zinc metatitanate (space group Pna2_1, No. 33), substitutional aluminum on the titanium site (AlTi), 1/8 substitution by HSE06 => computed maximum gap around the Fermi energy 3.855 eV, computed energy of the lowest unoccupied state relative to the highest occupied state 0.420 eV, net μ_spin per cell 1 μB, maximum spin magnetic moment on a single atom 0.453 μB [lab value: undoped ZnTiO3 (R-3): band gap 3.1 eV]
SrCdGeTe4, (100) surface slab, around 13 Å in thickness, indices relative to the ordered structure's axes by GGA-PBEsol => conduction band minimum below the vacuum level 4.85 eV